First-principles data

According to HSE06, SrCaMg2Ag4 (space group Pmm2) (remark: doubtful: it includes the strain energy of another functional's geometry) has an alloy formation enthalpy from the Pmm2 parent compounds SrCaAg6 and SrCaMg6 of -97.21 meV per atom.
At the HSE06 level, SrCaMg5Ag (space group Pm) (remark: doubtful: it includes the strain energy of another functional's geometry) shows an alloy formation enthalpy from the Pmm2 parent compounds SrCaAg6 and SrCaMg6 of -29.35 meV per atom.
According to PBEsol, SrCaMg4Ag2 (space group Pmm2) (remark: doubtful: the cell and its end members may not have kept one structure) has an alloy formation enthalpy from the Pmm2 parent compounds SrCaAg6 and SrCaMg6 of -76.92 meV per atom.